First-principles data

GeSe<sub>2</sub> glass, one Xe atom, at one cell's bottleneck, in a ring of 10 Ge and 10 Se atoms, centred 2.48 Å from the nearest atom of the undisturbed glass, closest contact Xe to Se 3.20 Å, at the transition state by r2SCAN+rVV10 (remark: a learned potential made the glass; the top is approximate, as no saddle converged) → Bader charge on Xe 0.02 e, Δr<sub>max</sub> of the host atoms 1.34 angstrom, distortion energy of the glass matrix 0.75 eV
clean GaAs(110), Xe atom (no bond to the surface) of reacted XeF2 (split into Xe (with no bond to the surface), F (on Ga) and F (on As)), coverage = 0.74/nm2 by r2SCAN on r2SCAN+rVV10 geometries (remark: other products may be lower) → net Bader charge of the xenon atom in the ground state 0.04 e, Q<sub>Bader</sub> of Xe (final state, incl. core-hole charge) 0.91 e, number of electrons gained by the adsorbate on core-hole formation from Bader analysis, which overestimates the charge transfer 0.14